formula	case	theory	remark	change in ionisation energy from the bare film (from the bulk band edge, mean of both faces) [eV]
Pca2_1 Hf$_{0.5}$Zr$_{0.5}$O$_{2}$ (101) slab in vacuum (12 cation layers)	polar c axis, layer-by-layer Hf/Zr ordering, coverage of 3 H$_{2}$O on each face with 1 H⁺ relocated from the positive to the negative face, both per 37 Å²	one-shot HSE06 on r²SCAN+rVV10 orbitals and geometries	not checked against measurements; some molecules are loosely bound and turn easily; sensitive to the arrangement of H	-0.96
unsupported slab model of β-Ga$_{2}$O$_{3}$(100) built from 6 cation layers of the C2/m crystal	Miller indices referred to a 12.2 × 3.0 × 5.8 Å cell, 2×1 surface cell, 2 NH$_{3}$ adsorbed per 35 Å² cell on each surface	one-shot HSE06 on r²SCAN+rVV10 orbitals and geometries	not checked against measurements; some molecules are loosely bound and turn easily; sensitive to the arrangement of H	-2.14
m-ZrO$_{2}$ (111) slab in vacuum (P21/c, 3 cation layers)	after adsorption of 4 H$_{2}$O per 49 Å² on each of the two surfaces	one-shot HSE06 on r²SCAN+rVV10 orbitals and geometries	not checked against measurements; sensitive to the arrangement of H	-0.85
freestanding (100)-oriented antipolar Pbca HfO$_{2}$ thin film with a thickness of 6 cation layers	indexed in a 10.0 × 5.2 × 5.0 Å basis, double-sided H$_{2}$O adsorption, 4 per side per 26 Å² cell	one-shot HSE06 on r²SCAN+rVV10 orbitals and geometries	not checked against measurements; some molecules are loosely bound and turn easily; sensitive to the arrangement of H	-0.03
free-standing α-Al$_{2}$O$_{3}$(11$\bar{2}$0) slab (corundum, R$\bar{3}$c) with 6 cation layers	indexed in a 4.8 × 4.8 × 13.0 Å basis, double-sided HCl adsorption, 2 per side per 36 Å² cell	one-shot HSE06 on r²SCAN+rVV10 orbitals and geometries	not checked against measurements; sensitive to the arrangement of H	0.05
unsupported w-GaN(10$\bar{1}$0) film (P6_3mc, 6 cation layers)	2×1 supercell, 2 H$_{2}$O adsorbed on each surface per 33 Å² cell	one-shot HSE06 on r²SCAN+rVV10 orbitals and geometries	not checked against measurements; sensitive to the arrangement of H	0.38
a free-standing (100) film of 6 cation layers cut from rutile (P42/mnm) TiO2	2×2 cell, with 8 H2O taken up on each face per 54 Å² cell	one-shot HSE06 on r²SCAN+rVV10 orbitals and geometries	not checked against measurements; some molecules are loosely bound and turn easily; sensitive to the arrangement of H	-1.47
self-standing CeO$_{2}$(110) film of 8 cationic layers derived from the bulk Fm-3m fluorite structure	after adsorption of 4 HF per 42 Å² on each of the two surfaces	one-shot HSE06 on r²SCAN+rVV10 orbitals and geometries	not checked against measurements; sensitive to the arrangement of H	2.15